Computed values

| Formula | Space group | System | Theory | Volume [Å³ per atom] |
|---|---|---|---|---|
| ScGaAl₂N₄ | Cm, monoclinic | -4.5% uniaxial deformation along [010] | PET-MAD-S 1.6 (machine-learned potential) | 11 |
| RhCuAl2 | P4/mmm | -2% biaxial strain in the (001) plane | DFT-PBEsol | 13 |
| Sc2Hf2O5Se2 | I4/mmm | at 4 GPa | DFT-PBEsol | 15 |
| GeSi₂N₄ | Pm, monoclinic | - | GFN1-xTB (tight binding) | 12 |
| TiF₂Cl₂ | Cmmm, orthorhombic | +0.5% equibiaxial strain in (010) | r2SCAN+D3(BJ) | 23 |
| Fe₃PtPdNi | Pmm2, orthorhombic | - | EAM (force field) | 12 |
| Mg₂CdZn₅Se₈ | R3m, rhombohedral | - | DFT-PBEsol | 25 |
| HfZr₂CN₂ | P3m1, trigonal | -1% equibiaxial strain in (112̄0) | DFT-PBE | 12 |